- monoclinic Cr2F5 (C2/c): r2SCAN+U magnetisation with spins free to turn 0.00 T, lead of the lowest order, collinear or not, over parallel spins 9 meV per magnetic atom
- antiperovskite Mn4N (Pm-3m): r2SCAN magnetisation with spins free to turn 0.00 T, lead of the lowest order, collinear or not, over parallel spins 218 meV per magnetic atom